Crystal  Symmetry  Case  experiment  Method  Remark  Result
In2Se  Fmm2  at a pressure of 3 GPa  -  LDA  -  volume 23 Å³/atom
CoCuO4  Cmmm  using the IrCuO4 cell parameters  -  LDA  -  net moment 0.4 μB/atom
C28H30O2S2  P-1  at a pressure of 1 GPa  -  DD-RSH-CAM  -  theoretical band gap 2.4 eV
GeO8Ti2Zr  Cm  -  -  PBEsol  -  energy of formation -2.9 eV/atom
MnNb2Zr  P4/mmm  -  -  PBEsol  -  volume 17 Å³/atom
beta-Ca3N2  -  -  Ca3N2 (Ia-3): formation enthalpy = -439.3 kJ/mol, or -0.9106 eV/atom (single crystal, 298 K)  PET-MAD-S 1.6 (machine-learned potential)  -  energy of formation -0.9 eV/atom
MgPbS2  P3m1  at a pressure of 4 GPa  -  PBEsol  -  mean electron mass 0.46 m_e
Rh3Cu5  I-4m2  -  -  PET-OMat-S (machine-learned potential)  -  energy of formation 0.1 eV/atom
MgSiO3  Pbca  +3% shear strain between [010] and [001]  unstrained MgSiO3 (enstatite, Pbca): band gap = 8.8 eV (300 K, normal-incidence specular reflectance)  DSH  -  theoretical band gap 8.8 eV
AsFMgO4Pb  C2/c  -  -  SevenNet-0 (machine-learned potential)  -  shear modulus (Hill average) 25.77 GPa; Young's modulus (Hill average) 69.61 GPa; Poisson's ratio (Hill average) 0.351; longitudinal speed of sound in a polycrystal 4.399 km/s; transverse speed of sound in a polycrystal 2.109 km/s; elastic Debye temperature 293.3 K
CuO3Pt  R-3  -  -  r²SCAN  -  volume 11 Å³/atom
SbIn3S4Te2  Cm  -1.6% uniaxial strain along [001]  -  HSE06  -  lattice constant a 13.15 Å; lattice constant b 7.627 Å; lattice constant c 8.143 Å; density 4.291 g/cm³; mean distance to the nearest neighbour 2.535 Å; shortest distance from Te to its first shell of neighbours 2.724 Å
Ag2HfSO6  Fm-3m  -  -  PBEsol  doubtful  hole mass (harmonic mean over directions) 3.029 m_e
Al2Ga3N4P  R3m  uniaxial strain ∥ [0001]: -1.2%  -  PBEsol  -  volume 12 Å³/atom
AsIn6N4P  P3m1  -2% (0001) biaxial strain  -  mBEEF  -  mean in-plane stress, positive in tension -3.438 GPa
Mo3PtS4Te4  R3m  -  -  r²SCAN  -  density of states within about 0.4 eV of the Fermi level 0.310 states/eV per atom